Calculated properties

r2SCAN+rVV10 predicts that MoVS2Se2 (space group P3m1) (+2.4% biaxial strain in the (0001) plane) (remark: doubtful: the average over energy may be far from the value at the Fermi level itself, and can even change the other way) has a density of states within about 0.2 eV of the Fermi level of 0.162 states/eV per atom and a spin polarisation near the Fermi level of -20.43 %.
DFT-LDA predicts that hafnium titanium vanadium telluride (HfTiVTe₆) (space group P3m1) has a density of states within about 0.2 eV of the Fermi level of 0.563 states/eV per atom, a spin polarisation near the Fermi level of 14.91 % and a largest spin moment on one atom of 0.908 μB.
optB88-vdW gives hcp Fe (space group P6₃/mmc) (biaxially strained by +1.5% in the (0001) plane, cell otherwise fixed) a density of states within about 0.2 eV of the Fermi level of 1.289 states/eV per atom, a mean Fermi velocity of 3.545 10⁵ m/s, an energy relative to the unstrained cell of 10.88 meV/atom and a mean in-plane stress, positive in tension of 8.309 GPa.
r2SCAN meta-GGA gives PbHgSe2 (space group R-3m) (at 1 GPa) a density of states within about 0.2 eV of the Fermi level of 0.139 states/eV per atom.
SCAN gives HfNiGeSi (space group Pm) (-1.2% biaxial strain in the (001) plane) a density of states within about 0.2 eV of the Fermi level of 0.495 states/eV per atom.
r2SCAN meta-GGA predicts that Zn₂AsI (space group P3m1) has a density of states within about 0.2 eV of the Fermi level of 0.103 states/eV per atom.
GGA-PBE predicts that barium zirconium ruthenium oxide (Ba₂ZrRuO₆) (space group P4/mmm) has a density of states within about 0.2 eV of the Fermi level of 0.272 states/eV per atom.
optB88-vdW predicts that ReSSe (space group P-3m1) has a density of states within about 0.2 eV of the Fermi level of 0.830 states/eV per atom, a shear modulus (Hill average) of 18.28 GPa, a Young's modulus (Hill average) of 48.14 GPa, an elastic constant C11 of 81.32 GPa, an elastic constant C12 of 33.31 GPa and an elastic constant C13 of 27.38 GPa.
PBE+D3 predicts that CuGaO2 (space group P3m1) (remark: doubtful: the average over energy may be far from the value at the Fermi level itself, and can even change the other way) has a density of states within about 0.2 eV of the Fermi level of 0.407 states/eV per atom.
Experimentally, Al (Fm-3m) has a shear modulus of 26 GPa (typical value), a Young's modulus of 72 GPa (fcc, 298 K), a C11 of 108 GPa (fcc) and a C12 of 62 GPa (fcc, single crystal, 298 K). RPBE predicts that Al (space group Fm-3m) has a density of states within about 0.2 eV of the Fermi level of 0.399 states/eV per atom, a mean Fermi velocity of 15.03 10⁵ m/s, a shear modulus (Hill average) of 30.61 GPa, a Young's modulus (Hill average) of 81.02 GPa, an elastic constant C11 of 111.2 GPa and an elastic constant C12 of 59.12 GPa.
r2SCAN+rVV10 predicts that Fe₂SSe (space group P4/nmm) (ε_biax = +3% in the (001) plane) (remark: doubtful) has a density of states within about 0.2 eV of the Fermi level of 0.586 states/eV per atom.
GGA-PBE gives BeZn2 (space group Amm2) (+0.5% biaxial strain in the (100) plane) a density of states within about 0.2 eV of the Fermi level of 0.202 states/eV per atom, an energy relative to the unstrained cell of 0.257 meV/atom and a mean in-plane stress, positive in tension of 0.799 GPa.